- free-standing (100)-oriented anatase TiO₂ film (I41/amd, 8 cation layers thick), double-sided adsorption, 10 H₂O per side per (2×1) cell of 72 Å²: r²SCAN+rVV10 (remark: not checked against measurements; some molecules are loosely bound and turn easily; sensitive to the arrangement of H) magnitude of the vacuum-level step across the film 0.00 eV, IE shift vs. bare film (from bulk E_v, avg. of both faces) -1.03 eV
- gaseous GaH2(NEtMe), name: (ethylmethylamido)dihydridogallium: PBE0-D3(BJ)//ωB97X-D3(BJ) (remark: not checked against measurements) IP_ad 7.64 eV